{"compound": "monoclinic CuNbO3", "space_group": "C2/m", "method": "DFT-r2SCAN", "density [g/cm³]": 4.71, "energy above competing phases [meV/atom]": 47, "cohesive energy [eV/atom]": 5.90}
{"compound": "PtSbSe", "space_group": "P213", "method": "DFT-PBE", "density [g/cm³]": 9.89, "energy above competing phases [meV/atom]": 10, "cohesive energy [eV/atom]": 4.04, "states at Fermi level [per eV per atom]": 0.46}
{"compound": "GdO(OH)", "space_group": "P63mc", "method": "r²SCAN+rVV10", "density [g/cm³]": 7.17, "cohesive energy [eV/atom]": 5.75}
{"compound": "rhombohedral Mn6Sb2Se3", "space_group": "R3m", "method": "r²SCAN+rVV10", "density [g/cm³]": 5.97, "energy above competing phases [meV/atom]": 121, "cohesive energy [eV/atom]": 3.61, "states at Fermi level [per eV per atom]": 0.35}
{"compound": "tetragonal H8MnPu", "space_group": "P-4n2", "method": "DFT-r2SCAN", "density [g/cm³]": 7.21, "cohesive energy [eV/atom]": 2.69}
{"compound": "Heusler AlMn2V", "method": "DFT-PBEsol", "density [g/cm³]": 6.59, "states at Fermi level [per eV per atom]": 0.72}
{"compound": "cubic IrScTe", "space_group": "F-43m", "method": "DFT-PBE", "density [g/cm³]": 9.50, "energy above competing phases [meV/atom]": 65, "cohesive energy [eV/atom]": 5.51, "states at Fermi level [per eV per atom]": 0.02}
{"compound": "BeVO2(AsO4)", "space_group": "Fdd2", "method": "DFT-r2SCAN", "density [g/cm³]": 2.81, "energy above competing phases [meV/atom]": 24, "cohesive energy [eV/atom]": 5.26}
{"compound": "triclinic SeOBr2 (selenium oxybromide)", "space_group": "P-1", "measured": "SeOBr2 (phase not stated): density = 3.38 g/cm³ (298 K)", "method": "DFT-r2SCAN", "density [g/cm³]": 3.59, "energy above competing phases [meV/atom]": 6, "cohesive energy [eV/atom]": 2.36}
{"compound": "monoclinic F6FeMg", "space_group": "C2/c", "method": "r²SCAN+U", "density [g/cm³]": 3.53, "energy above competing phases [meV/atom]": 33}
{"compound": "monoclinic F3O3Tl3W", "space_group": "P21", "method": "r²SCAN+rVV10", "density [g/cm³]": 8.43, "energy above competing phases [meV/atom]": -28, "cohesive energy [eV/atom]": 4.76}
{"compound": "orthorhombic Na2O8TeTi2", "space_group": "Pnnm", "method": "r²SCAN+rVV10", "density [g/cm³]": 3.99, "energy above competing phases [meV/atom]": 31, "cohesive energy [eV/atom]": 5.30}
{"compound": "rhombohedral F6PtYb", "space_group": "R-3", "method": "DFT-r2SCAN", "density [g/cm³]": 6.61, "energy above competing phases [meV/atom]": 126, "cohesive energy [eV/atom]": 4.28}
{"compound": "FeVSbO6", "space_group": "P42nm", "method": "DFT-r2SCAN", "density [g/cm³]": 5.65, "energy above competing phases [meV/atom]": 0, "cohesive energy [eV/atom]": 5.16}
{"compound": "KNi4As3", "space_group": "P4/mmm", "method": "DFT-r2SCAN", "density [g/cm³]": 5.94, "energy above competing phases [meV/atom]": 22, "cohesive energy [eV/atom]": 3.87, "states at Fermi level [per eV per atom]": 0.62}
{"compound": "LuTaO4", "space_group": "I41/amd", "measured": "LuTaO4 (phase not stated): density = 9.75 g/cm³", "method": "DFT-r2SCAN", "density [g/cm³]": 8.21, "energy above competing phases [meV/atom]": 159, "cohesive energy [eV/atom]": 7.27}